With r2SCAN+rVV10 with HSE06 band edges, we obtain for P-6c2 BaTiSi3O9(0001) on F-43m GaAs(111)A, fit 2 a valence offset (film less substrate) of -2.88 eV and a conduction offset (film less substrate) of 0.884 eV.
Calculations on the barium calcium tungstate (001) [I4/m]/germanium(100) [Fd-3m] heterojunction with r2SCAN+rVV10 with HSE06 band edges yield a valence offset (film less substrate) of -3.61 eV and a conduction offset (film less substrate) of -0.0324 eV.
Calculations on the bismuth vanadate (11-1) [C2/c]/cesium azide (100) [I4/mcm] heterojunction with r2SCAN+rVV10 with HSE06 band edges yield a valence offset (film less substrate) of -0.240 eV and a conduction offset (film less substrate) of -2.50 eV.
Calculations on the molybdenum diselenide (0001) [P63/mmc]/magnesium aluminate (111) [Fd-3m] heterojunction with r2SCAN+rVV10 with HSE06 band edges yield a valence offset (film less substrate) of 0.515 eV and a conduction offset (film less substrate) of -5.35 eV.
With r2SCAN+rVV10 with HSE06 band edges, we obtain for P63/mmc BN(0001) on R-3m Sr3P2O8(0001) a valence offset (film less substrate) of -1.47 eV and a conduction offset (film less substrate) of -3.49 eV.
With r2SCAN+rVV10 with HSE06 band edges, we obtain for P-4m2 InGaP2(100) [zincblende (110)] on Cm AlGa3N4(010) [wurtzite (11-20)] a valence offset (film less substrate) of 1.38 eV and a conduction offset (film less substrate) of -0.573 eV.
Calculations on the gallium fluoride (10-14) [R-3c]/calcium oxide (100) [Fm-3m] heterojunction with r2SCAN+rVV10 with HSE06 band edges yield a valence offset (film less substrate) of -5.45 eV and a conduction offset (film less substrate) of -3.00 eV.
With r2SCAN+rVV10 with HSE06 band edges, we obtain for F-43m ScAuSn(110) on R-3m RbLuO2(10-11), fit 2 a valence offset (film less substrate) of 4.29 eV and a conduction offset (film less substrate) of -0.725 eV.
Calculations on I41/amd BaCu2O2(100) on R-3m Al4C3(0001) with r2SCAN+rVV10 with HSE06 band edges yield a valence offset (film less substrate) of -0.598 eV and a conduction offset (film less substrate) of -0.156 eV.
With r2SCAN+rVV10 with HSE06 band edges, we obtain for P63mc InN(11-20) on I4/mmm Bi2O2Se(101) a valence offset (film less substrate) of -0.357 eV and a conduction offset (film less substrate) of -0.621 eV.
Calculations on the magnesium metavanadate (001) [C2/m]/lanthanum oxide (0001) [P-3m1] heterojunction with r2SCAN+rVV10 with HSE06 band edges yield a valence offset (film less substrate) of -0.549 eV and a conduction offset (film less substrate) of -1.84 eV.
With r2SCAN+rVV10 with HSE06 band edges, we obtain for P21/c SrBiO3(010) on F-43m InP(110) a valence offset (film less substrate) of -0.336 eV and a conduction offset (film less substrate) of -0.628 eV.
With r2SCAN+rVV10 with HSE06 band edges, we obtain for the boron oxide (01-11) [P3121]/carbon(111) [Fd-3m] heterojunction a valence offset (film less substrate) of -2.70 eV and a conduction offset (film less substrate) of 0.513 eV.
Calculations on R-3 CrI3(0001) on P-3m1 Nd2O3(0001) with r2SCAN+rVV10 with HSE06 band edges (remark: 4f levels left out) yield a valence offset (film less substrate) of 0.493 eV and a conduction offset (film less substrate) of -3.30 eV.
Calculations on the dicalcium silicide (011) [Pnma]/boron nitride (110) [F-43m] heterojunction with r2SCAN+rVV10 with HSE06 band edges yield a valence offset (film less substrate) of 3.64 eV and a conduction offset (film less substrate) of -1.48 eV.
With r2SCAN+rVV10 with HSE06 band edges, we obtain for Pnma YScO3(001) on Pnma Sb2S3(100) a valence offset (film less substrate) of -1.44 eV and a conduction offset (film less substrate) of 3.08 eV.
Calculations on the AlInP2(100) [P-4m2] [zincblende (110)]/copper indium diselenide (110) [I-42d] heterojunction with r2SCAN+rVV10 with HSE06 band edges yield a valence offset (film less substrate) of -0.388 eV and a conduction offset (film less substrate) of 1.06 eV.
With r2SCAN+rVV10 with HSE06 band edges, we obtain for the lanthanum copper oxysulfide (001) [P4/nmm]/beryllium oxide (10-10) [P63mc] heterojunction a valence offset (film less substrate) of 3.65 eV and a conduction offset (film less substrate) of -3.08 eV.
Calculations on the zinc tungstate (111) [P2/c]/zirconia(11-1) [P21/c] heterojunction, lattice match 2 with r2SCAN+rVV10 with HSE06 band edges yield a valence offset (film less substrate) of -0.782 eV and a conduction offset (film less substrate) of -1.64 eV.
Calculations on the yttrium borate (100) [Cmcm]/barium peroxide (110) [I4/mmm] heterojunction with r2SCAN+rVV10 with HSE06 band edges yield a valence offset (film less substrate) of -0.997 eV and a conduction offset (film less substrate) of 2.26 eV.
With r2SCAN+rVV10 with HSE06 band edges, we obtain for Fm-3m Xe(110) on F-43m ScPtSb(110) a valence offset (film less substrate) of -5.02 eV and a conduction offset (film less substrate) of 1.17 eV.
With r2SCAN+rVV10 with HSE06 band edges, we obtain for Pnma MoO3(100) on Fd-3m Si(110) a valence offset (film less substrate) of -2.47 eV and a conduction offset (film less substrate) of -0.380 eV.
Calculations on the lead selenide (100) [Fm-3m]/tin(IV) fluoride (001) [I4/mmm] heterojunction with r2SCAN+rVV10 with HSE06 band edges yield a valence offset (film less substrate) of 5.66 eV and a conduction offset (film less substrate) of 0.426 eV.
Calculations on the zirconium diselenide (0001) [P-3m1]/antimony telluride (0001) [R-3m] heterojunction with r2SCAN+rVV10 with HSE06 band edges yield a valence offset (film less substrate) of -0.508 eV and a conduction offset (film less substrate) of 0.126 eV.
Calculations on R-3m LiCoO2(10-14) on C2/m Al2O3(100) with r2SCAN+rVV10 with HSE06 band edges yield a valence offset (film less substrate) of 1.02 eV and a conduction offset (film less substrate) of -1.36 eV.
Calculations on the KLaO2(10-14) [R-3m]/alumina(11-23) [R-3c] heterojunction, lattice match 2 with r2SCAN+rVV10 with HSE06 band edges yield a valence offset (film less substrate) of 0.745 eV and a conduction offset (film less substrate) of -2.32 eV.
With r2SCAN+rVV10 with HSE06 band edges, we obtain for P4/nmm LaOBr(001) on F-43m ScAuSn(100) a valence offset (film less substrate) of -4.04 eV and a conduction offset (film less substrate) of 0.831 eV.
With r2SCAN+rVV10 with HSE06 band edges, we obtain for Fdd2 PdF4(010) on P2/c InNbO4(010) a valence offset (film less substrate) of -1.14 eV and a conduction offset (film less substrate) of -3.05 eV.
With r2SCAN+rVV10 with HSE06 band edges, we obtain for the gallium nitride (110) [F-43m]/lanthanum aluminate (110) [Pm-3m] heterojunction a valence offset (film less substrate) of 1.68 eV and a conduction offset (film less substrate) of -0.183 eV.
Calculations on the barium indate (100) [Ima2]/gallium oxide (100) [C2/m] heterojunction, lattice match 2 with r2SCAN+rVV10 with HSE06 band edges yield a valence offset (film less substrate) of 3.35 eV and a conduction offset (film less substrate) of 1.36 eV.
With r2SCAN+rVV10 with HSE06 band edges, we obtain for the AlInP2(001) [P-4m2] [zincblende (100)]/barium molybdate (001) [I41/a] heterojunction a valence offset (film less substrate) of 3.96 eV and a conduction offset (film less substrate) of 0.622 eV.
Calculations on Pnma Sr3SiO(100) on Fm-3m YN(100) with r2SCAN+rVV10 with HSE06 band edges yield a valence offset (film less substrate) of 1.32 eV and a conduction offset (film less substrate) of 0.935 eV.